We ran DFT (r2SCAN) on the V_O + 2H defect close to the interface of SiO2 on the polar faces of Al0.25Ga0.75N (1.0 Å into amorphous SiO2 from interface 1 (metal-polar Al0.25Ga0.75N(0001)/SiO2)) (remark: one site in one model; includes a wider rearrangement of the stack; the passivant doesn't stay bonded at the defect; not checked against measurements) and found that its binding energy (positive if bound) relative to 2 separate atoms of interstitial H 3.8 Å into the amorphous SiO2 (Fermi level at the VBM of Al0.25Ga0.75N) is -2.25 eV.